Calculated properties

- AlB₃N₄ (#156), (112̄0) plane strained biaxially by +2%: r2SCAN+D4 effective mass of electrons 0.79 m0
- Cu₃NbSe₂S₂ (#35), (001) plane strained biaxially by +1%: GGA-PBE effective mass of electrons 1.13 m0
- WMoTe₄ (#164), (0001) plane strained biaxially by +0.8%: DFT-LDA effective mass of electrons 0.52 m0
- magnesium germanium nitride (#166): r²SCAN effective mass of electrons 0.41 m0
- BaTiO₂S (#6), uniaxial [010] strain of -2.4%: GGA-PBEsol (remark: doubtful) effective mass of electrons 1.09 m0
- rhombohedral barium metatitanate (#160), uniaxial [0001] strain of +3%: revPBE effective mass of electrons 1.26 m0 [expt.: BaTiO3 (P4mm): electron mass 6.5 m_e (n-type)]
- KPbCl₃ (#221): GGA-PBEsol effective mass of electrons 0.25 m0
- GeSi3O8 (C2), -1% biaxial strain in the (001) plane: rev-vdW-DF2 effective mass of electrons 0.57 m0
- Pb2HfTiO6 (Pmm2), -1% uniaxial strain along [010]: GGA-PBEsol (remark: doubtful) effective mass of electrons 1.00 m0
- Al₂BiPO₈ (#16): PBE+D3(BJ) effective mass of electrons 0.92 m0
- cinnabar-type mercury(II) selenide: PBE+D3(BJ) (remark: doubtful) effective mass of electrons 1.13 m0 [expt.: HgSe (F-43m): electron mass 0.03 m_e (density-of-states)]
- cubic strontium zirconium trioxide (#221), 5 GPa: LAK effective mass of electrons 0.52 m0